Computed values

At the SOGGA level, SrMg2Rh2 in I4/mmm shows a density of states within about 0.4 eV of the Fermi level of 0.594 states/eV per atom.
At the HISS level, tetragonal W₄VTa in #123 shows a density of states within about 0.4 eV of the Fermi level of 0.445 states/eV per atom.
At the optB86b-vdW level, the neutral point defect Pt_Au in tetragonal AuPtCa₂N in #123 (calculated in a cell of 30 atoms) shows a density of states within about 0.4 eV of the Fermi level of 0.422 states/eV per atom.
According to LDA, the point defect Ga_Ge (6-fold site) in monoclinic Mn₂CuGe₂ in #13 (1 in every 12 substituted) has a density of states within about 0.4 eV of the Fermi level of 0.560 states/eV per atom, a spin polarisation near the Fermi level of -1.73 %, a net spin moment of the cell of 21.9 μB and a largest spin moment on one atom of 2.216 μB.
At the r2SCAN level, the point defect Ga_Cd in tetragonal Cs₂Cd₂AsBi in #99 (1 in every 8 substituted) shows a density of states within about 0.4 eV of the Fermi level of 0.085 states/eV per atom.
According to r2SCAN, the point defect In_Zn (4-fold site) in tetragonal AlZn₃Ca in #107 (1 in every 15 substituted) has a density of states within about 0.4 eV of the Fermi level of 0.381 states/eV per atom.
According to PBEsol, tetragonal Cu₄Sc₃Y in #123 (remark: doubtful: the average over energy may be far from the value at the Fermi level itself, and can even change the other way) has a density of states within about 0.4 eV of the Fermi level of 0.814 states/eV per atom.
At the HSE06 level, the neutral point defect v_Nb in tetragonal Cu₂NbZr₃ in #123 (calculated in a cell of 24 atoms) shows a density of states within about 0.4 eV of the Fermi level of 0.918 states/eV per atom.
According to r2SCAN, orthorhombic NiScP in #62 has a density of states within about 0.4 eV of the Fermi level of 0.228 states/eV per atom.
According to optB88-vdW, the point defect Na_Si in Mn5Si3-type Y₅Si₃ (8.33% Na doping) has a density of states within about 0.4 eV of the Fermi level of 0.771 states/eV per atom.
According to HSE06, a neutral Hf vacancy in Hf2ZrTiN2 in Amm2 (24-atom cell) has a density of states within about 0.4 eV of the Fermi level of 0.398 states/eV per atom.
At the PBEsol level, the point defect Al_Sn (site 1 of 3) in orthorhombic Sn₄AgIr₃Ba₂ in #21 (1 in every 12 substituted) shows a density of states within about 0.4 eV of the Fermi level of 0.681 states/eV per atom.
At the r2SCAN+SOC level, As substituting for P (4-fold site) in LaRh2P2 in Fmmm (1 in 12) shows a density of states within about 0.4 eV of the Fermi level of 0.397 states/eV per atom.
At the vdW-DF2 level, V4CrMo4 in C2/m shows a density of states within about 0.4 eV of the Fermi level of 0.846 states/eV per atom and an energy of mixing from V4Mo5 and V4Cr5 in the C2/m structure of 21.27 meV/atom.
According to r2SCAN, orthorhombic GaY₃O in #63 has a density of states within about 0.4 eV of the Fermi level of 0.674 states/eV per atom, a shear modulus (Hill average) of 52.22 GPa, a Young's modulus (Hill average) of 129.4 GPa, a Poisson's ratio (Hill average) of 0.239, a longitudinal speed of sound in a polycrystal of 5.245 km/s and a transverse speed of sound in a polycrystal of 3.072 km/s.
At the PBEsol level, orthorhombic Sn₂In₄Ag₂Au₃Cu in #42 shows a density of states within about 0.4 eV of the Fermi level of 0.349 states/eV per atom and an energy of mixing from Au2AgIn2Sn and Cu2AgIn2Sn in the P-4m2 structure of 0.174 meV/atom.